First-principles data

At the DFT-r2SCAN level, an O atom (bonded to 1 In, 1 Ga and 1 Zn; 2.22 Å from the defect) at interstitial H (charge -1; as a hydroxyl; nearest metals In at 2.5 Å, In at 2.5 Å, In at 2.6 Å, Zn at 2.9 Å and Ga at 3.1 Å) in InGaZnO₄ with an amorphous structure (remark: such values missed their lab check; a learned potential made the glass; metals trap two of the electrons, and in HSE06 such forms are almost never as stable as charge +1; includes a lasting rearrangement of the glass) shows a C_Q (e²qQ/h) of ¹⁷O of 4.44 MHz and an EFG asymmetry parameter η of 0.57.